r²SCAN with semicore states gives an O atom (bonded to 2 In and 1 Ga at 1.93 to 2.21 Å) in amorphous InGaZnO4 (cooled at 3 K/ps) (defect-free, quenched sample 2) (remark: such values missed their lab check; a learned potential made the glass) a nuclear quadrupole coupling constant C_Q of ¹⁷O of 4.73 MHz.